DFT results

gaseous AuCl2⁺, triplet, cation of: gold dichloride | PBE0-D3(BJ)//ωB97X-D3(BJ) (remark: the singlet is spin-contaminated, so the true gap is probably about twice this; a ground state's spin is unsure) | triplet-to-singlet electronic energy change: 0.14 eV
InN(0001):H, reaction SiH4(g) + H* → SiH3* + H2(g) (exchange with a surface group; the molecule's Si atom gives one of its own H atoms to the leaving group, and takes the surface's) at a surface In atom, 3/4 ML H, 1.30 nm² supercell | ωB97M-V//r²SCAN+rVV10 (remark: not checked against measurements; the saddle covers only part of the step) | surface reaction barrier from the adsorbed reactant, E_act: 1.30 eV | ETS relative to separated reactants: 0.75 eV | ΔE‡_rev (adsorbed products): 1.29 eV
baddeleyite-type hafnia, P-for-O substitution, on O bonded to 3 Hf at 2.08 Å on average, magnetization 0 μB per cell at charge +5 and 1 μB per cell at charge +4, not the lowest-energy form at charge +4 | HISS (remark: it has rearranged away from the named sites; one charge is never the lowest (negative U); an unsure charge correction; such barriers missed their lab check, and real ones can be far lower) | classical barrier to electron trapping by the defect in charge state +5, from configuration-coordinate curves: 0.96 eV | Marcus-theory energy barrier to electron capture, initial charge +5: 0.05 eV
Cd on In's site in free-standing monolayer InSe | r²SCAN+rVV10 (remark: such values missed their lab check) | (+/0) thermodynamic transition level above the valence band edge: 0.16 eV | (+/0) thermodynamic transition level below the conduction band edge: 1.91 eV | absolute (+1/0) transition level (vacuum level = 0): -6.11 eV | (0/−) thermodynamic transition level above the valence band edge: 0.81 eV | (0/−) thermodynamic transition level below the conduction band edge: 1.26 eV | absolute (0/-1) transition level (vacuum level = 0): -5.46 eV
(01-12) surface of α-AlF3 at its pentacoordinate site, reaction Al* + F* + Zn(C2H5)2(g) → Al(C2H5)* + ZnF(C2H5)(g) at a top Al atom (originally bonded to 5 F), in-plane supercell area: 1.92 nm2 | HSE06-D3(BJ)//r²SCAN+rVV10 (remark: not checked against measurements; a state may be metastable) | reaction energy for uptake of the ligand: 1.32 eV
the reaction CHC* → CH* + C* on Pt(111) | r²SCAN+rVV10//rev-vdW-DF2 (remark: not checked against measurements) | reaction energy at infinite separation of the adsorbed species: -1.00 eV
gas-phase dissociative electron attachment e⁻ + Al(MeCp)Me2 → Al(MeCp)Me + CH3⁻ | ωB97M-V//ωB97X-D3(BJ) (remark: not checked against measurements) | 0 K thermochemical limit for the reaction: 3.34 eV
bare TiN(100), reaction Hf(NMe2)4 → C8H23HfN4* + H* (by C-H scission, on the surface's metal atoms; Hf(NMe2)4 = tetrakis(dimethylamido)hafnium) at a full inhibitor layer of butanethiol (bound by BuSH → C4H9S* + ½ H2; 5.6 per nm²), 1.78 nm² cell, gas at 10 Pa | transition-state theory on optB88-vdW//r²SCAN+rVV10 (remark: not checked against measurements; from a constrained structure, not a true saddle; its electronic state is in doubt; the inhibitors move aside, over an unknown barrier; the reference layer relaxed to a lower form; with estimated vibrations) | Arrhenius activation energy of the reaction from the adsorbed state at 250 °C: 5.48 eV | base-10 logarithm of the unimolecular rate constant from the adsorbed state in s⁻¹ at 250 °C: -45.0
the reaction NH3* + O* → NH2* + OH* on Mo(110) precovered with 8.0 O per nm², 1.12 nm² cell | harmonic transition-state theory on RPBE//rev-vdW-DF2 | log10(kf/s⁻¹) at 200 °C, per site at unit coverages: 1.6 | log10(kf/s⁻¹) at 300 °C, per site at unit coverages: 3.5 | log10(kf/s⁻¹) at 400 °C, per site at unit coverages: 4.8 | common logarithm of the rate constant of the back reaction in s⁻¹ per site, at 300 °C and unit coverages: 7.8
low-density amorphous InGaZnO4 (5.53 g/cm³), O atom (bonded to 2 In, 1 Ga and 1 Zn; 3.45 Å from the defect) at an O vacancy (charge +2; the missing O was bonded to 1 In, 2 Ga and 1 Zn; nearest metals Ga at 2.1 Å, Ga at 2.2 Å, In at 2.5 Å, Zn at 2.8 Å and Ga at 3.7 Å) | LAK on r²SCAN geometries (remark: such values missed their lab check; a learned potential made the glass) | oxygen-17 quadrupolar coupling C_Q: 4.38 MHz
Σ29 (520)[001] symmetric tilt grain boundary in diamond-cubic Ge | DFT (r2SCAN) (remark: not checked against measurements) | bulk cleavage energy on the grain boundary planes: 2.38 J/m²
c-silicon, substitutional In next to a monovacancy, charge -1, spin 1, about D3d symmetry, nucleus: Si with 4 Si at 2.35 to 2.36 Å, 3.91 Å from the atom with the most spin, mean of 12 alike | hybrid DFT (HSE06) | ∫(ρ↑ − ρ↓) dV over the atom's Voronoi cell: 0.018 electrons | s-orbital spin population in the atom's PAW sphere: 0.001 electrons | site-projected net spin of p character (PAW sphere): 0.008 electrons | d-orbital spin population in the atom's PAW sphere: 0.001 electrons
GeSi3 (P-4m2), interstitial P, an ordered alloy | r²SCAN with HSE06 band edges (remark: a lower state may be missing; a charge may not be stable; this method missed its lab check) | (+/0) thermodynamic transition level above the valence band edge: 0.40 eV | (+/0) thermodynamic transition level below the conduction band edge: 0.52 eV | (0/−) thermodynamic transition level above the valence band edge: 0.59 eV | (0/−) thermodynamic transition level below the conduction band edge: 0.34 eV
α-cristobalite SiO2(101) with a single-silanol density of 4.9 nm⁻², band of the skeletal bend at CH bonded to two C and Hf (the lower in wavenumber of 2 such; 2 modes per cell) at the reacting site after the step O-Hf(C5H5)(NMe2)2* → O-HfH(C5H5)(NMe2)* + MeN=CH2 (earlier: HfCp(NMe2)3 binds at O-H and loses NMe2 as HNMe2), slab model with a cell area of 1.6 nm² | rev-vdW-DF2 (remark: not checked against measurements; the product may have lower forms) | IR intensity per cell with the field normal to the surface: 0.3 km/mol
HfPdSi (Pnma), DFT-r2SCAN optimised structure, b0 < a0 < c0 | DFT (PBEsol) (remark: its Fermi surface is small, so slight doping could change this greatly) | resistivity–mean free path product for transport along a, constant-λ approximation: 161 ×10⁻¹⁶ Ω m² | ρ₀λ product along b (constant mean free path approximation): 117 ×10⁻¹⁶ Ω m² | c-axis ρ₀λ figure of merit in the constant-mean-free-path approximation: 210 ×10⁻¹⁶ Ω m² | ρλ (constant λ, from direction-averaged σ): 154 ×10⁻¹⁶ Ω m²
AlMe3 adsorbed on Si0.5Ge0.5(100)-(2×1), with one Cl on each dimer atom, molecularly adsorbed at 0.82 per nm² | RPBE-D3//r²SCAN+rVV10 (remark: not checked against measurements; one random arrangement of the alloy; at best metastable, as a reacted form is lower in r2SCAN+rVV10) | adsorption energy relative to ½ Al2Me6: 0.09 eV
bromine–platinum neutral-atom pair in isolation, lowest electronic state found, head-on collision, vs. center-of-mass energy | scalar-relativistic LDA (remark: not checked against measurements; lacks spin-orbit coupling, which matters here) | r_min(E = 1 eV): 1.743 Å | r_min(E = 3 eV): 1.690 Å | r_min(E = 10 eV): 1.569 Å | r_min(E = 30 eV): 1.394 Å | r_min(E = 100 eV): 1.158 Å
zinc-blende InP (F-43m), Cd on In's site, charge -1, no free-carrier scattering, 1e20 defects/cm³ | r²SCAN + T-matrix and Boltzmann transport (remark: this method missed its lab check on dopants that give free carriers; the defect's scattering is probably a little low) | loss of lattice thermal conductivity (LTC) at 300 K: 31 % | defect-induced thermal resistivity at 300 K: 6.9 m K/kW
F⁻-induced Si–N scission of Si(OSiH3)2(NH2)-NHSiH3 (SiON cluster model) in water, 3 additional explicit H₂O, etchant at 1 mol L⁻¹, associative reaction path | ωB97M-V/SMD//B3LYP-D4 (remark: this method missed its lab check; in ωB97M-V/SMD it lies below a neighboring minimum, so is no barrier from that side) | Gibbs free energy of the fourth transition state (H transfer) relative to the separated reactants at 25 °C: 46.2 kJ mol⁻¹ | Gibbs energy of the hydrogen-transfer transition state TS5 referenced to infinitely separated reactants at 25 °C: 54.9 kJ mol⁻¹
H3O⁺-mediated In–N bond hydrolysis in In(OH)2(H2O)–NHIn(OH)2(H2O) (InN cluster model) in aqueous solution, microsolvated by 3 additional H2O, c(etchant) = 1 mol/L, bond hydrolysis | PBE0-D3(BJ)/SMD//B3LYP-D4 (remark: this method missed its lab check; the metal has fewer neighbors than in many solids, so may react far more easily than its film; the metal may hold too few waters; ωB97M-V's barriers on metals are below measured ones; forms with a further bridge, which can be much lower, were left out) | maximum Gibbs energy rise from the reactants or any minimum to a later transition state at 25 °C: 71.8 kJ mol⁻¹ | decadic logarithm of the Eyring–Polanyi rate per bond in s⁻¹ at 25 °C with etchant at 1 mol dm⁻³: 0.2
HfGa2 (I41/amd), at the r2SCAN equilibrium geometry | r²SCAN with spin–orbit coupling + Boltzmann transport with a constant mean free path (remark: not checked against measurements) | orbital contribution to the transverse MR ratio (3-axis avg., B·λ = 100 T·nm): 2.5 % | orbital contribution to the transverse MR ratio (3-axis avg., B·λ = 1000 T·nm): 55 % | longitudinal orbital MR (three-axis average, field × mean free path = 100 T nm): 1.1 % | longitudinal orbital MR (three-axis average, field × mean free path = 1000 T nm): 23 %
Al2O3 on Al0.25Ga0.75N(0001), N atom (bonded to 1 H at 1.02 Å and 3 Al at 1.92 to 1.93 Å; 1.1 Å into the Al0.25Ga0.75N from the interface at the N face (000-1) of Al0.25Ga0.75N) in a stack | r²SCAN ΔSCF on HSE06 geometries (remark: atoms' shifts narrowly missed their lab check; one small model of the interface; the glass has partly ordered) | N 1s XPS peak shift toward higher binding energy from the average position inside the Al0.25Ga0.75N: 0.78 eV
gaseous CF2=CFCH=CH2, name: 1,1,2-trifluoro-1,3-butadiene | PBE0-D3(BJ)//ωB97X-D3(BJ) (remark: not checked against measurements) | vertical detachment energy of the anion: 1.19 eV
beta-Ga2O3 (C2/m), interstitial N, charge +2, spin 1/2, about C1 symmetry, nucleus: Ga with 6 O at 1.89 to 2.21 Å, 2.78 Å from the atom with the most spin | hybrid DFT (HSE06) (remark: the isotropic part lacks core polarization) | smallest-magnitude principal value of the ⁶⁹Ga hyperfine tensor: 33.3 MHz | ⁶⁹Ga principal hyperfine coupling constant (second largest in magnitude): 33.9 MHz | gallium-69 hyperfine parameter along the principal axis of strongest coupling: 39.6 MHz
gas-phase reaction SiH3OC(CF3)(CHC(CF3)(O)) → SiHOC(CF3)(CHC(CF3)(O)) + H2 | CCSD(T)//ωB97M-V (remark: the same calculation in ωB97M-V missed its lab check on main-group barriers) | ΔH‡ at 298 K for one step: 266.8 kJ mol⁻¹
bare Cu(111) vs. methylated amorphous SiO2 standing in for SiOCH, σ(Si-CH3) = 2.8 nm⁻², σ(OH) = 1.4 nm⁻², initial uptake of bis(ethylcyclopentadienyl)ruthenium after the inhibitor 1-hexyne (100 Pa; a full layer wherever it stays), precursor pressure of 10 Pa | transition-state theory on r²SCAN+rVV10 (no better than guessing on published processes) (remark: this method missed its lab check on sticking probabilities; first steps on ideal surfaces, not a film's selectivity; one patch of a glass that a learned potential made; the slab may have a lower form; this approach missed its lab check on selectivity; uptake on Cu(111) is rough; uptake on SiOCH may be too high) | log10 of the uptake selectivity for Cu(111) over SiOCH (ratio of rates) at 250 °C: -22.6 | log10 of the uptake selectivity for Cu(111) over SiOCH (ratio of rates) at 350 °C: -19.7
splitting of chemisorbed TaF4 into adsorbed TaF3 and a fluorine adatom on Si-terminated TaSi2(10-12) | harmonic transition-state theory on optB88-vdW//rev-vdW-DF2 (remark: the same calculation in rev-vdW-DF2 missed its lab check on barriers; the barrier may be far too high, as the path may not begin at the reactant's lowest pose) | log10 of the forward rate coefficient in s⁻¹ at 200 °C: 4.7 | log10 of the forward rate coefficient in s⁻¹ at 300 °C: 6.1 | log10 of the forward rate coefficient in s⁻¹ at 400 °C: 7.0 | common logarithm of the rate constant of the back reaction in s⁻¹ per site, at 300 °C and unit coverages: 9.1
clean Si(001)-2×1 with a single Sn atom at the nearest non-bonded equivalent surface site, reaction GeH4(g) → GeH3* + H* (dissociative adsorption) at the two atoms of one dimer (bare Si and bare Si), 2.36 nm² simulation cell | r²SCAN+rVV10 | ZPE contribution to the surface reaction barrier Ea, referenced to the adsorbed reactant: -0.03 eV | ΔZPE of the transition state relative to the separated reactants: 0.00 eV | change in the pre-reaction adsorption energy on including ZPE: 0.03 eV | zero-point energy correction to the reaction energy from the separated reactants to the product: 0.06 eV
reaction Al(C2H5)(Cp)* → Al(C2H5)* + (Cp)* on Al-terminated γ-TiAl(110) | rev-vdW-DF2 (remark: this method missed its lab check; no saddle was found on the path) | peak energy of the proposed reaction pathway with respect to the adsorbed reactant: 0.12 eV
MoP (P-6m2), r2SCAN structure | HSE06 + Boltzmann transport with a constant mean free path (remark: the same calculation in r2SCAN missed its lab check; the mean Hall coefficient's sign depends on the scattering that is assumed) | ordinary low-field Hall coefficient RH for B ∥ a at 295 K (negative for electrons): 1.72 ×10⁻¹⁰ m³/C | 295 K low-field ordinary Hall coefficient (B along c, electrons negative, holes positive): -2.42 ×10⁻¹⁰ m³/C | directionally averaged low-field Hall coefficient R0 at T = 295 K: 0.340 ×10⁻¹⁰ m³/C
RhB (P63/mmc) | RPBE//rev-vdW-DF2 (remark: not checked against measurements) | formation energy from the elements: -0.4 eV/atom
amorphous multicomponent oxide with In, Ga and Zn cations in a mole ratio of 4:2:3, In atom (bonded to 4 O; to 5 O without the defect; 2.47 Å from the defect) at an O vacancy (charge +2; the missing O was bonded to 2 In and 2 Zn; nearest metals In at 2.2 Å, Zn at 2.3 Å, Zn at 2.4 Å, In at 2.5 Å and In at 3.4 Å) | LAK on r²SCAN geometries (remark: such values missed their lab check, which had only other elements; a learned potential made the glass) | ¹¹⁵In nuclear quadrupole coupling constant (C_Q): -203 MHz